{"formula": "Pt2CuO3", "sg": "P2/m", "case": "(11-2) face", "xc": "PET-MAD, on structures that it relaxed and DFT didn't", "remark": "on (11−2), O next to Pt, H to O and Pt", "energy barrier for H2O(ads) dissociation from a machine learning force field (MLFF), with structures optimised by the same model [eV]": 0.44, "transition-state energy for H2O dissociation (MLIP energies and geometries) [eV]": -0.77}
{"formula": "SnHf3N2", "sg": "P63/mmc", "case": "(0001) face", "xc": "PET-MAD, on structures that it relaxed and DFT didn't", "remark": "on the Hf side of (0001), next to Hf", "energy barrier for H2O(ads) dissociation from a machine learning force field (MLFF), with structures optimised by the same model [eV]": 0.24, "transition-state energy for H2O dissociation (MLIP energies and geometries) [eV]": -0.42, "E_ads(dissociated H2O, adjacent fragments, MLIP//MLIP) [eV]": -3.67}
{"formula": "VSnO4", "sg": "Cmmm", "case": "(010) face", "xc": "PET-MAD, on structures that it relaxed and DFT didn't", "remark": "on (010), O next to V, H to O", "energy barrier for H2O(ads) dissociation from a machine learning force field (MLFF), with structures optimised by the same model [eV]": 0.59, "transition-state energy for H2O dissociation (MLIP energies and geometries) [eV]": -0.63, "E_ads(dissociated H2O, adjacent fragments, MLIP//MLIP) [eV]": -0.73}
{"formula": "VTaO5", "sg": "P4/n", "case": "(100) face", "xc": "PET-MAD, on structures that it relaxed and DFT didn't", "remark": "on (100), O next to Ta, H to O and V", "energy barrier for H2O(ads) dissociation from a machine learning force field (MLFF), with structures optimised by the same model [eV]": 0.27, "transition-state energy for H2O dissociation (MLIP energies and geometries) [eV]": -0.98}
{"formula": "Al6PtPd2", "sg": "Immm", "case": "(101) face", "xc": "PET-MAD, on structures that it relaxed and DFT didn't", "remark": "on (101), O next to Al, H to Pt", "energy barrier for H2O(ads) dissociation from a machine learning force field (MLFF), with structures optimised by the same model [eV]": 0.37, "transition-state energy for H2O dissociation (MLIP energies and geometries) [eV]": -0.36, "E_ads(dissociated H2O, adjacent fragments, MLIP//MLIP) [eV]": -1.19}
{"formula": "AuPt5Ni26Ge29Si2B", "sg": "Pm", "case": "(011) face", "xc": "PET-MAD, on structures that it relaxed and DFT didn't", "remark": "on the Ge7B side of (011), O next to B, H to Pt", "energy barrier for H2O(ads) dissociation from a machine learning force field (MLFF), with structures optimised by the same model [eV]": 0.34, "transition-state energy for H2O dissociation (MLIP energies and geometries) [eV]": -0.05}
{"formula": "Re2FeNi12Ir8B6", "sg": "Fm-3m", "case": "(111) surface", "xc": "PET-MAD, on structures that it relaxed and DFT didn't", "remark": "on the Ir side of (111), O next to Fe, H to Fe and Ni", "energy barrier for H2O(ads) dissociation from a machine learning force field (MLFF), with structures optimised by the same model [eV]": 0.72, "transition-state energy for H2O dissociation (MLIP energies and geometries) [eV]": -0.03}